Calculated properties

Ca2SnGeS4 in P2/m, on the lattice of Ca2SnGeSe4 by DFT-HSE06 → theoretical E_gap 1.91 eV
RbMgAuTe2 in No. 67 by WC → volume 32.9 Å³/atom
V2Mn3 in No. 69 by PET-OMat-S (machine-learned potential) → volume 11.7 Å³/atom
W3Ti in Ama2 by TPSS (remark: doubtful: it includes the strain energy of another functional's geometry) → formation energy per atom 0.06 eV per atom